According to vdW-DF2, N substituting for O in cubic BaZrO3 in Pm-3m (8.33% N) has a net spin magnetization integrated over the cell of 1 μ_B and a largest atomic spin magnetic moment of 0.724 μ_B.
At the PBE+D4 level, As substituting for S (next to 1 Cd and 3 Zn) in Cd4Zn2S3Se3 in P3m1 (1 in 9) (remark: doubtful: the moment doesn't fit the electron count, so bands are partly filled on this k-mesh) shows a net spin magnetization integrated over the cell of 0.556 μ_B and a largest atomic spin magnetic moment of 0.284 μ_B.